DFT results

[Stillinger-Weber (force field)] CdHgSSe (Cm): bulk elastic modulus = 59 GPa
[HSEsol] CrZrTaC3 (Imm2), (010) surface, 6.7 Å film (remark: doubtful: it includes the strain energy of another functional's geometry): surface energy per unit area = 1.90 J m-2
[r2SCAN] tantalum selenide Ta₃Se₄ (P6₃/m): E_f = -0.83 eV/atom
[SG4] intermetallic Au₂Cu₂Sn (P4/mbm), (100) face, 6.9 Å film (remark: doubtful): E_vac − EF = 4.09 eV
[HSE03] SrSeO₄ (I4₁/a), (001) face, 9.1 Å film: calculated Eg = 5.51 eV
[SevenNet-0 (machine-learned potential)] TaPtNiCu (I-4m2): average volume per atom = 14.0 Å³ per atom
[PBEsol] CeRuAsO (P4/nmm), (101) surface, 10.8 Å film: E_vac − EF = 4.18 eV
[optB88-vdW] calcium tungsten oxide CaWO₄ (C2/c), Ba dopant on a Ca site, 1 in 4 (remark: doubtful: it includes the strain energy of another functional's geometry): ΔE_sub = 0.69 eV
[HSE06] Ba2BiNbO6 (C2/m), (010) surface, 6.0 Å film: surface energy per unit area = 0.36 J m-2
[optB88-vdW] MgTeMoO₆ (P2₁2₁2), freestanding sheet, 2 layers: electron effective mass m* = 1.18 m₀
[r2SCAN] intermetallic Ca₃YAu₄ (Im-3m): cell length a = 7.182 Å
[HSE06] intermetallic Ag₂PdSn (P-6m2), (11-20) face, 6.0 Å film (remark: doubtful): electronic density of states near the Fermi level (within about 0.2 eV) = 0.304 states/eV per atom
[LDA] intermetallic Ca₂Mg₅Y (I4/mmm), (100) face, 5.3 Å film: electronic density of states near the Fermi level (within about 0.2 eV) = 0.954 states/eV per atom
[r2SCAN] mercury aluminum gallium selenide Hg₂Al₃GaSe₄ (Cm): hole effective mass mh* harmonically averaged over directions = 0.575 m₀, Voigt–Reuss–Hill shear modulus = 10.44 GPa, VRH Young's modulus = 26.63 GPa, ω_max(Γ) of the simulation cell = 454.4 cm^-1, mixing enthalpy with respect to C2/m HgGa₂Se₂ and C2/m HgAl₂Se₂ = -5.785 meV atom⁻¹, polycrystalline Poisson's ratio ν (Hill average) = 0.275
[PET-OMat-S (machine-learned potential)] intermetallic Mg₅Au₃ (I4/mcm): elastic stiffness c44 = 7.67 GPa, polycrystalline Poisson's ratio ν (Hill average) = 0.369, polycrystalline longitudinal sound velocity = 3.455 km s⁻¹, polycrystalline transverse sound velocity = 1.575 km s⁻¹, ΘD (elastic) = 197.3 K
[r2SCAN] Ca3As2P (P-62m), neutral Ca vacancy (site 2 of 2), 36-atom cell, from the pure elements: energy of formation = 4.34 eV